Formula & Symmetry & Theory & Remark & Alloy formation enthalpy from the P2/m parent compounds Na2AlScTe4 and Na2AlScSe4 [meV/atom] \\
\hline
Sc2Al2Na4Te3Se5 & Cm & vdW-DF2 & doubtful: it includes the strain energy of another functional's geometry & 21.92 \\